Calculated properties

transition-state theory on rev-vdW-DF2//r2SCAN+rVV10 gives the reaction Mo(CO)2(NO)* + H2 → Mo(CO)(NO)(H2)* + CO on methylated amorphous SiO2 (a model of SiOCH), with 2.8 Si-CH3 and 1.4 OH per nm², carrying the product of O-H* + Mo(MeCp)(CO)2(NO) → O-Mo(CO)2(NO)* + MeCpH (lateral cell area 1.45 nm², under 10 Pa of gas) (remark: not checked against measurements; a lower path may exist; one patch of a glass that a learned potential made; the slab may have a lower form) a log10 of the net rate per site in s⁻¹, ignoring competing reactions (150 °C) of -19.6, a log10 of the net rate per site in s⁻¹, ignoring competing reactions (250 °C) of -15.2, a log10 of the net rate per site in s⁻¹, ignoring competing reactions (350 °C) of -12.1 and a log10 of the net rate per site in s⁻¹, ignoring competing reactions (450 °C) of -9.9. transition-state theory on HSE06-D3(BJ)//r2SCAN+rVV10 gives the reaction HfCl4 → HfCl3* + Cl* at a full inhibitor layer of benzotriazole (bound by benzotriazole + OH* → C6H4N3* + H2O; 4.2 per nm²), less one molecule per cell, on amorphous HfO₂ with 6.7 OH per 100 Å² of surface (lateral cell area 1.19 nm², under 10 Pa of gas) (remark: not checked against measurements; from a constrained structure, not a true saddle; one patch of a glass that a learned potential made; other bonds change too; the product can fall back, so it assumes a further step that takes 1 s; the top may be a constrained point on the way into the layer; with estimated vibrations) a log10 of the net rate per site in s⁻¹, ignoring competing reactions (150 °C) of 2.5, a log10 of the net rate per site in s⁻¹, ignoring competing reactions (250 °C) of -0.3 and a log10 of the net rate per site in s⁻¹, ignoring competing reactions (350 °C) of -2.4. transition-state theory on optB88-vdW//r2SCAN+rVV10 predicts that the reaction RuO4 → RuO4* (between the inhibitors) at a full inhibitor layer of 1-hexyne (bound by BuCCH → C6H9* + ½ H2; 5.6 per nm²) on clean TiN (100) facet (lateral cell area 1.78 nm², under 10 Pa of gas) (remark: not checked against measurements; from a constrained structure, not a true saddle; its electronic state is in doubt; other bonds change too; the adsorbed precursor is ionized, so this holds only at about one per cell; the inhibitors move aside, over an unknown barrier; the top may be a constrained point on the way into the layer; with estimated vibrations) has a log10 of the net rate per site in s⁻¹, ignoring competing reactions (150 °C) of 4.3, a log10 of the net rate per site in s⁻¹, ignoring competing reactions (250 °C) of 4.2 and a log10 of the net rate per site in s⁻¹, ignoring competing reactions (350 °C) of 3.9. transition-state theory on r2SCAN+rVV10 predicts that the reaction [C6H5FN]* + HfCl4 → Cl* + [C6H5FN]HfCl3* at a full inhibitor layer of FC6H4NH2 (bound by FC6H4NH2 → C6H5NF* + ½ H2; 2.7 per nm²) on bare W(110) surface (lateral cell area 1.48 nm², under 10 Pa of gas) (remark: not checked against measurements; an unconfirmed saddle; other bonds change too; the product can fall back, so it assumes a further step that takes 1 s; the true top may be higher; with estimated vibrations) has a log10 of the net rate per site in s⁻¹, ignoring competing reactions (150 °C) of 4.2. transition-state theory on rev-vdW-DF2//r2SCAN+rVV10 predicts that the reaction Mo(PhEt)2 → MoC8H10* + C8H10* (Mo(PhEt)2 = bis(ethylbenzene)molybdenum) on bare Cu(111) (1.48 nm² cell, gas at 10 Pa) (remark: this method missed its lab check on sticking probabilities; a by-product's leaving isn't counted; a structure isn't fully relaxed; crowded by its periodic images; the adsorbed molecule is an ion; the path was followed in a higher electronic state; the product can fall back, so it assumes a further step that takes 1 s; the saddle may be that of another motion; with estimated vibrations) has a log10 of the net rate per site in s⁻¹, ignoring competing reactions (150 °C) of -5.2, a log10 of the net rate per site in s⁻¹, ignoring competing reactions (250 °C) of -3.3, a log10 of the net rate per site in s⁻¹, ignoring competing reactions (350 °C) of -4.1 and a log10 of the net rate per site in s⁻¹, ignoring competing reactions (450 °C) of -5.2. transition-state theory on optB88-vdW//r2SCAN+rVV10 predicts that the reaction TaCl5 → TaCl4* + Cl* at a full inhibitor layer of (dimethylamino)trimethylsilane (bound by SiMe3(NMe2) → SiC5H14N* + ½ H2; 1.9 per nm²), less one molecule per cell, on bare Ru(0001) surface (lateral cell area 1.57 nm², under 10 Pa of gas) (remark: not checked against measurements; an unconfirmed saddle; the product can fall back, so it assumes a further step that takes 1 s; with estimated vibrations) has a log10 of the net rate per site in s⁻¹, ignoring competing reactions (250 °C) of 1.2, a log10 of the net rate per site in s⁻¹, ignoring competing reactions (400 °C) of 1.1 and a log10 of the net rate per site in s⁻¹, ignoring competing reactions (550 °C) of 1.0.